Calculated properties

* reaction Rh(acac)* + O* → Rh* + CH3C(O)2CHC(CH3)O* on Rh(111), acac: acetylacetonate: RPBE//rev-vdW-DF2 (remark: the saddle is only one stage's, and another may be higher; DFT didn't follow the whole path) activation energy Ea (reference: reactants adsorbed separately) 1.54 eV
* reaction of adsorbed Ru(CH₂CHCH₂) with adsorbed O to give adsorbed Ru and adsorbed CH₂CHCH₂O on the (0001) surface of ruthenium: rev-vdW-DF2 (remark: this method missed its lab check; the saddle is only one stage's, and another may be higher; DFT didn't follow the whole path) activation energy Ea (reference: reactants adsorbed separately) 2.09 eV
* elementary step cyclo[C(CHCH)CHCHCHCH]* + O* -> cyclo[C(CHC)CHCHCHCH]* + OH* on the Mo(110) surface: optB88-vdW//rev-vdW-DF2 (remark: the same calculation in rev-vdW-DF2 missed its lab check) activation energy Ea (reference: reactants adsorbed separately) 1.33 eV
* surface reaction AlH(CH₃)₂Cl(ads) + RuCl₃(ads) → Ru(CH₃)Cl₃(ads) + AlH(CH₃)Cl(ads) on Al-terminated RuAl(100): optB88-vdW//rev-vdW-DF2 (remark: the same calculation in rev-vdW-DF2 missed its lab check; a bond is so stretched that an adsorbate may be little more than its pieces; the barrier may be too low, as DFT didn't follow the whole path; a lower minimum lies just before the saddle) activation energy Ea (reference: reactants adsorbed separately) 0.46 eV